* substrate-free Hf₀.₅Zr₀.₅O₂ film with a thickness of 5 cation layers, cut parallel to the (111) plane of the polar Pca21 crystal, polar axis c, Hf and Zr in alternate planes, with 4 HF taken up on each face per 45 Å² cell: r2SCAN+rVV10 (remark: the same calculation in HSE06 missed its lab check; some molecules are loosely bound and turn easily; sensitive to the arrangement of H; the k-mesh can miss a band edge) ionisation energy (from the bulk band edge, polarization's positive face) 6.40 eV